Calculated properties

formula & symmetry & case & theory & remark & ¹⁷⁷Hf principal hyperfine coupling constant (smallest in magnitude) [MHz] & ¹⁷⁷Hf principal hyperfine coupling constant (middle by magnitude) [MHz] & hafnium-177 hyperfine interaction tensor eigenvalue farthest from zero [MHz] \\
\hline
monoclinic HfO2 & P21/c & In on Hf's site next to interstitial H, charge -1, spin 1/2, about C1 symmetry, nucleus: Hf with 7 O at 2.04 to 2.24 Å, 3.54 Å from the atom with the most spin & DFT-HSE06 & hardly checked against measurements for such a metal; this charge is never the stable one; the orbital term is left out, and may be large; the isotropic part lacks core polarization & 12.1 & 13.1 & 13.3 \\